First-principles data

Si, V(Si)-Ga(Si) pair, charge -1, spin 1, about C3v symmetry, nucleus: Si with 4 Si at 2.36 to 2.37 Å, 3.97 Å from the atom with the most spin, mean of 6 alike / r2SCAN on HSE06 geometries (remark: the isotropic part lacks core polarization) / isotropic ²⁹Si hyperfine parameter A_iso -13.0 MHz / ²⁹Si anisotropic hyperfine parameter b (with A∥ = a + 2b) -2.02 MHz